DFT results

## monoclinic HfO2 in P21/c, Sc on Hf's site next to Ta on Hf's site
HSE06 hybrid DFT results
remark: the host may rearrange around Sc_Hf(+1)
binding energy of the complex (Fermi level at the host's own trapped hole's level, > 0 is attractive): -0.07 eV